Crystal & Space group & Theory & Principal EFG component V_zz at the La site [×10²¹ V/m²] & Asymmetry parameter η of the La EFG tensor & Unsigned quadrupole coupling constant (QCC) of La [MHz] & La NQR frequency ν_NQR (highest line) [MHz] & Principal EFG component V_zz at the Y site [×10²¹ V/m²] & Asymmetry parameter η of the Y EFG tensor \\
\hline
Sr2LaYSe4 & P2/m & r2SCAN+rVV10 & -1.18 & 0.99 & 5.85 & 1.12 & -0.53 & 0.43 \\